Computed values

trigonal LiBiSb2 (P-3m1) by r2SCAN -> width of the hyperbolic range of photon energy 0.00 eV, chroma C* 1, lightness L* 98, redness a* 0.00, yellowness b* 1, least plasma energy over polarisations 9.26 eV
shandite-type Ni3Pb2Se2 by r2SCAN+rVV10 -> width of the hyperbolic range of photon energy 0.00 eV, chroma C* 1, lightness L* 76, redness a* -1, yellowness b* 0.00, least plasma energy over polarisations 2.18 eV
tetragonal BaCo2P2 (I4/mmm) by r2SCAN+rVV10 -> width of the hyperbolic range of photon energy 0.00 eV, chroma C* 4, lightness L* 68, redness a* 2, yellowness b* 4, least plasma energy over polarisations 2.66 eV
tetragonal ScCuP2 (P4/nmm) by r2SCAN+rVV10 -> width of the hyperbolic range of photon energy 0.58 eV, chroma C* 4, lightness L* 74, redness a* 4, yellowness b* 0.00, least plasma energy over polarisations 1.60 eV
tetragonal ZrIn3SiTe (P4/nmm) by r2SCAN -> width of the hyperbolic range of photon energy 0.00 eV, chroma C* 6, lightness L* 88, redness a* -1, yellowness b* 6, least plasma energy over polarisations 2.16 eV
tetragonal Ba2SrHg2 (P4/mbm) by r2SCAN+rVV10 -> width of the hyperbolic range of photon energy 0.00 eV, chroma C* 11, lightness L* 83, redness a* -1, yellowness b* 11, least plasma energy over polarisations 2.61 eV
rhombohedral Ba2Ni9B6 (R-3c) by r2SCAN -> width of the hyperbolic range of photon energy 0.00 eV, chroma C* 4, lightness L* 75, redness a* 1, yellowness b* 4, least plasma energy over polarisations 2.10 eV
orthorhombic TlZrTe3 (Pmmn) by r2SCAN+rVV10 -> width of the hyperbolic range of photon energy 0.76 eV, chroma C* 2, lightness L* 69, redness a* -1, yellowness b* -2, least plasma energy over polarisations 0.93 eV
hexagonal Li2ZnGa (P63/mmc) by r2SCAN+rVV10 -> width of the hyperbolic range of photon energy 0.21 eV, chroma C* 11, lightness L* 74, redness a* -7, yellowness b* 8, least plasma energy over polarisations 4.63 eV
trigonal PbIn2Zr2S4 (P-3m1) by r2SCAN+rVV10 -> width of the hyperbolic range of photon energy 0.46 eV, chroma C* 11, lightness L* 73, redness a* 10, yellowness b* -4, least plasma energy over polarisations 3.11 eV
MgZn2-type ScRe2 by r2SCAN -> width of the hyperbolic range of photon energy 0.00 eV, lightness L* 83, least plasma energy over polarisations 3.99 eV
cubic Sr3Tl (Pm-3m) by r2SCAN -> width of the hyperbolic range of photon energy 0.00 eV
ThCoP (P-6m2) by r2SCAN -> width of the hyperbolic range of photon energy 0.00 eV, chroma C* 6, lightness L* 69, redness a* 5, yellowness b* -3, least plasma energy over polarisations 2.82 eV
tetragonal SrCu2As2 (I4/mmm) by r2SCAN -> width of the hyperbolic range of photon energy 0.48 eV, chroma C* 9, lightness L* 74, redness a* -6, yellowness b* 6, least plasma energy over polarisations 3.36 eV
cubic Ca3MgHg4 (Im-3m) by r2SCAN -> width of the hyperbolic range of photon energy 0.00 eV, chroma C* 3, lightness L* 88, redness a* -1, yellowness b* 3, least plasma energy over polarisations 6.60 eV
hexagonal BiTaS2 (P63/mmc) by r2SCAN+rVV10 -> width of the hyperbolic range of photon energy 0.56 eV, chroma C* 6, lightness L* 70, redness a* 6, yellowness b* 1, share of sunlight that a flat surface absorbs 46 %
rhombohedral Ti2Al6SiC (R-3m) by r2SCAN -> width of the hyperbolic range of photon energy 0.00 eV, chroma C* 2, lightness L* 92, redness a* -1, yellowness b* 1, least plasma energy over polarisations 3.59 eV
tetragonal Hg3I (I4/mmm) by r2SCAN+rVV10 -> width of the hyperbolic range of photon energy 0.34 eV, chroma C* 2, lightness L* 72, redness a* 2, yellowness b* 1, least plasma energy over polarisations 0.71 eV
cubic CaLu3Pd4 (Im-3m) by r2SCAN -> width of the hyperbolic range of photon energy 0.00 eV, chroma C* 23, lightness L* 81, redness a* 6, yellowness b* 22, least plasma energy over polarisations 6.28 eV
tetragonal SrPtN (P42/mmc) by r2SCAN -> width of the hyperbolic range of photon energy 1.23 eV, chroma C* 20, lightness L* 66, redness a* 11, yellowness b* 16, least plasma energy over polarisations 1.07 eV
tetragonal LiMg3Ge (P4/nmm) by r2SCAN -> width of the hyperbolic range of photon energy 0.30 eV, chroma C* 1, lightness L* 80, redness a* -1, yellowness b* 0.00, least plasma energy over polarisations 1.05 eV
orthorhombic Pt2Al (Pnma) by r2SCAN+rVV10 -> width of the hyperbolic range of photon energy 0.00 eV, chroma C* 4, lightness L* 80, redness a* 0.00, yellowness b* 4, least plasma energy over polarisations 3.33 eV
trigonal Li2ZnGe3 (P3m1) by r2SCAN -> width of the hyperbolic range of photon energy 0.14 eV, chroma C* 3, lightness L* 77, redness a* -3, yellowness b* 0.00, least plasma energy over polarisations 1.98 eV
cubic ZrPt2Zn (Fm-3m) by r2SCAN -> width of the hyperbolic range of photon energy 0.00 eV, chroma C* 16, lightness L* 67, redness a* 16, yellowness b* 3, least plasma energy over polarisations 6.20 eV
rhombohedral Ba2Zn2I (R-3m) by r2SCAN+rVV10 -> width of the hyperbolic range of photon energy 0.00 eV, chroma C* 28, lightness L* 71, redness a* -4, yellowness b* 27, least plasma energy over polarisations 1.51 eV
tetragonal AcSbTe3S (P4/nmm) by r2SCAN+rVV10 -> width of the hyperbolic range of photon energy 2.80 eV, chroma C* 6, lightness L* 86, redness a* 1, yellowness b* 6, least plasma energy over polarisations 0.25 eV
orthorhombic CaAl2B6 (Pbam) by r2SCAN -> width of the hyperbolic range of photon energy 0.13 eV, chroma C* 12, lightness L* 72, redness a* 6, yellowness b* 11, least plasma energy over polarisations 2.47 eV
tetragonal Li2AlSi3 (P-4m2) by r2SCAN -> width of the hyperbolic range of photon energy 0.34 eV, chroma C* 5, lightness L* 71, redness a* -2, yellowness b* -5, least plasma energy over polarisations 1.75 eV
KCu4As (Cmcm) by r2SCAN+rVV10 -> width of the hyperbolic range of photon energy 0.89 eV, chroma C* 2, lightness L* 74, redness a* 1, yellowness b* 1, least plasma energy over polarisations 0.70 eV
hexagonal Sr2C6P (P-6m2) by r2SCAN+rVV10 -> width of the hyperbolic range of photon energy 1.15 eV, chroma C* 8, lightness L* 48, redness a* 7, yellowness b* 1, least plasma energy over polarisations 0.97 eV
trigonal BaGaSn (P3m1) by r2SCAN -> width of the hyperbolic range of photon energy 0.00 eV, chroma C* 11, lightness L* 70, redness a* 11, yellowness b* -1, least plasma energy over polarisations 3.01 eV
cubic PdSn4 (Im-3m) by r2SCAN -> width of the hyperbolic range of photon energy 0.00 eV, chroma C* 4, lightness L* 92, redness a* 2, yellowness b* 4, least plasma energy over polarisations 8.34 eV